| Formula | Symmetry | System | Theory | Ground-state Bader charge of C [e] |
|---|---|---|---|---|
| monoclinic HfO2 | P21/c | C on O's site next to interstitial H, charge +1, on the O site with 3 Hf at 2.04 to 2.14 Å, atom: C with 1 H at 1.09 Å, 1 O at 1.53 Å and 3 Hf at 2.18 to 2.84 Å, part of the defect | r²SCAN | -0.51 |